We ran PW91 on TiMoN (I-4m2) and found that its density of states N(E) averaged over approximately E_F ± 0.2 eV is 0.516 states/eV per atom.